{"compound": "tetragonal NaLi5As2", "space_group": "P4/mmm, tetragonal", "method": "r2SCAN meta-GGA", "formation energy [eV per atom]": -0.7}
{"compound": "monoclinic RuAsTe", "space_group": "P21/c, monoclinic", "method": "r²SCAN, of the electrons alone, at long wavelengths", "refraction index": 4.593, "Δn": 0.229}
{"compound": "orthorhombic SrHgGeSe4", "space_group": "Ama2, orthorhombic", "method": "r²SCAN+rVV10", "magnetic moment [Bohr magnetons per atom]": 0.0}
{"compound": "cubic thorium monosulfide", "space_group": "Fm-3m, cubic", "method": "r2SCAN meta-GGA", "line resistivity at 8 nm linewidth and 300 K (square cross-section, r2SCAN) [uOhm cm]": 21.3}
{"compound": "AgI2", "space_group": "C2/m", "method": "r²SCAN+rVV10", "theoretical E_P at the smallest direct gap [eV]": 0.04}
{"compound": "monoclinic AgSbP2S6", "space_group": "P21, monoclinic", "method": "at 0 K, r²SCAN+rVV10", "largest clamped electro-optic coefficient [pm/V]": 14.08, "maximum clamped electro-optic figure of merit n³r [pm/V]": 263.5, "largest clamped electro-optic figure of merit n³r/ε with ε along the field [pm/V]": 16.19}
{"compound": "KrCl2", "space_group": "Ibam", "method": "r²SCAN+D3", "magnetic moment [Bohr magnetons per atom]": 0.0}
{"compound": "tetragonal NaGaGeSe4", "space_group": "I-4, tetragonal", "method": "r²SCAN+rVV10", "volume per atom [Å^3/atom]": 27}
{"compound": "rhombohedral Ac2BiTe", "space_group": "R-3m, rhombohedral", "method": "DFT (PBEsol)", "Allen–Dynes logarithmic average frequency [meV]": 8.7, "λ⟨ω²⟩ [meV²]": 26}
{"compound": "trigonal Sn4Se3I2", "space_group": "P-3m1, trigonal", "method": "r²SCAN+rVV10", "electron density-of-states effective mass [m0]": 0.32, "smallest principal value of the conduction-band effective mass tensor [m0]": 0.29, "m*_e along the heaviest axis [m0]": 0.42, "vertical energy gap from the conduction band edge to the next band up [eV]": 0.84, "hole density-of-states effective mass [m0]": 0.12, "effective hole mass m_h* along the direction of smallest mass [m0]": 0.10}
{"compound": "Ba2BiTaO6", "space_group": "R-3", "method": "r2SCAN meta-GGA", "largest principal effective mass of holes [m0]": 0.53, "energy separation to the next band at the valence band maximum [eV]": 1.90, "minimum energy separation to the next conduction band for states near the CBM [eV]": 0.36, "smallest energy separation to the next band among states near the valence band maximum [eV]": 1.47}
{"compound": "CrB-type HfAl", "space_group": "Cmcm, orthorhombic", "system": "wavelength: 633, thickness: 10", "method": "r²SCAN+rVV10, for the best-conducting or the mean polarisation", "energy ħω_pl of the lowest plasma resonance (highest-conductivity or mean polarisation) [eV]": 17.27}